Simulation summary

Formula  Symmetry  System  Functional  Remark  Result  lab value
zinc-blende SiGe  F-43m  -  HSE06  -  calculated band gap E$_{g}$ 1.21 eV  Si0.5Ge0.5 (alloy, amorphous): optical gap = 1.43 eV (film, hydrogenated a-Si,Ge:H, about 50 at.% Ge, magnetron sputtered, Tauc plot)
tetragonal MgZn$_{2}$S$_{2}$Se (100) surface  I$\bar{4}$m2, No. 119  6.0 Å thin film  PBE+D3(BJ)  doubtful: it includes the strain energy of another functional's geometry  γ$_{surf}$ 0.75 J/m²  -
orthorhombic LiBC$_{5}$  Amm2, No. 38  -  PBE  -  unit cell dimension a 3.861 Å; lattice parameter b 7.646 Å; lattice parameter c 4.429 Å; ρ 1.976 g/cc; mean nearest-neighbour distance 1.589 Å; shortest nearest-neighbor distance 1.443 Å  -
NiSi  -  (100) film, about 10 Å thick, with Al for the outermost Si  PBE  -  mean density of states in a window of roughly ±0.2 eV centred on E$_{F}$ 0.482 states/eV per atom  -
NbSnS4  P2/m  -  LDA  -  calculated band gap E$_{g}$ 0.00 eV  -
monoclinic Pt$_{2}$S$_{2}$SeTe  Pm, No. 6  substitutional As impurity at the Te site (As$_\text{Te}$), doped with 25% arsenic  PBE+D3(BJ)  -  unit cell dimension a 4.723 Å; lattice parameter b 3.733 Å; lattice parameter c 6.481 Å; mean dopant–neighbour distance over the 3 closest atoms 2.511 Å; relative change in volume per atom -1.567 %  -
CeNi2SiGe  I4mm  (100) surface, 4.1 Å film  optB86b-vdW  doubtful: the average over energy may be far from the value at the Fermi level itself, and can even change the other way  mean density of states in a window of roughly ±0.2 eV centred on E$_{F}$ 1.776 states/eV per atom  -
cubic SrTiO3  Pm-3m  Pb substituting for Sr, 1 in 7  MACE-MPA-0 (machine-learned potential)  -  substitutional energy 4.19 eV  -
orthorhombic Ag$_{11}$CuSn$_{4}$  Fmm2, No. 42  neutral Sn-site vacancy (V$_\text{Sn}$) (site 1 of 2), periodic cell with 32 atoms  LDA  -  mean density of states in a window of roughly ±0.4 eV centred on E$_{F}$ 0.273 states/eV per atom  -
HfZrO4  Pc  neutral O vacancy (site 1 of 4), 24-atom cell  HSE06@PBE  -  calculated largest energy gap near the Fermi level 3.068 eV; calculated ε(lowest unoccupied) − ε(highest occupied) 2.151 eV  -
monoclinic Ta$_{2}$Nb$_{2}$TiC$_{5}$  Cm, No. 8  neutral C-site vacancy (V$_\text{C}$) (site 1 of 5), periodic cell with 30 atoms  PBE  -  mean density of states in a window of roughly ±0.4 eV centred on E$_{F}$ 0.336 states/eV per atom  -
tetragonal Sr$_{2}$HfTiO$_{6}$  I4/m, No. 87  -  PBE  doubtful  harmonic mean of the directional hole effective masses 1.660 m0  -